DFT results

r²SCAN predicts that orthorhombic Co2Pd3Ni3 in Pmmm has a density of states within about 0.2 eV of the Fermi energy of 1.141 states/eV per atom, a spin polarisation of the electronic states near the Fermi level of -76.70 %, a polycrystalline shear modulus in the Voigt-Reuss-Hill approximation of 74.11 GPa, a VRH Young's modulus of 197.0 GPa, a max. atomic spin moment m_s of 2.188 Bohr magnetons and a Poisson's ratio from the Hill-averaged bulk and shear moduli of 0.329. SCAN gives cubic Cs2RbRhO6 in Fm-3m (remark: doubtful: the average over energy may be far from the value at the Fermi level itself, and can even change the other way) a density of states within about 0.2 eV of the Fermi energy of 1.290 states/eV per atom. GGA-PBEsol gives monoclinic Cu2HgSiSeTe3 in Cm ((100)-plane biaxial strain: +3%) a density of states within about 0.2 eV of the Fermi energy of 0.037 states/eV per atom, a total energy per atom referenced to zero strain of 15.79 meV atom⁻¹ and an average in-plane stress (tensile positive) of 3.163 GPa. optB88-vdW gives orthorhombic VSiCSn in Pmm2 a density of states within about 0.2 eV of the Fermi energy of 0.749 states/eV per atom, a spin polarisation of the electronic states near the Fermi level of 65.38 % and a max. atomic spin moment m_s of 2.671 Bohr magnetons. optB88-vdW predicts that AlB2-type MoB2 ((11-20)-plane biaxial strain: +3%) has a density of states within about 0.2 eV of the Fermi energy of 0.580 states/eV per atom, an avg. Fermi velocity v_F of 5.660 10⁵ m/s, a total energy per atom referenced to zero strain of 28.76 meV atom⁻¹ and an average in-plane stress (tensile positive) of 16.28 GPa. LDA+SOC predicts that Ta2Ru4CoNi in P4/mmm has a density of states within about 0.2 eV of the Fermi energy of 1.042 states/eV per atom. GGA-PBEsol predicts that Ni3Sb2 in Ibam (+1% biaxial strain in the (001) plane) has a density of states within about 0.2 eV of the Fermi energy of 0.472 states/eV per atom, a total energy per atom referenced to zero strain of 1.960 meV atom⁻¹ and an average in-plane stress (tensile positive) of 1.998 GPa. WC predicts that monoclinic HfMnAu6 in C2/m has a density of states within about 0.2 eV of the Fermi energy of 0.409 states/eV per atom, a spin polarisation of the electronic states near the Fermi level of -14.36 % and a max. atomic spin moment m_s of 4.059 Bohr magnetons. r²SCAN gives monoclinic V2InO6 in C2/m ((001)-plane biaxial strain: +2.25%) a density of states within about 0.2 eV of the Fermi energy of 0.281 states/eV per atom, a spin polarisation of the electronic states near the Fermi level of 100 %, a max. atomic spin moment m_s of 0.554 Bohr magnetons, a total energy per atom referenced to zero strain of 10.79 meV atom⁻¹ and an average in-plane stress (tensile positive) of 6.670 GPa. GGA-PBEsol gives Mg2CdY3Cu3 in Amm2 (-0.75% biaxial strain in the (001) plane) a density of states within about 0.2 eV of the Fermi energy of 0.794 states/eV per atom, a total energy per atom referenced to zero strain of 0.874 meV atom⁻¹ and an average in-plane stress (tensile positive) of -0.821 GPa. r²SCAN predicts that tetragonal Mn4AuSn5 in P4/mmm (remark: doubtful) has a density of states within about 0.2 eV of the Fermi energy of 0.682 states/eV per atom. GGA-PBEsol gives tetragonal Hf2N in I41/amd (+0.8% [110] uniaxial strain) a density of states within about 0.2 eV of the Fermi energy of 0.417 states/eV per atom, a total energy per atom referenced to zero strain of 0.636 meV atom⁻¹ and an axial stress under uniaxial loading (tensile positive) of 1.752 GPa.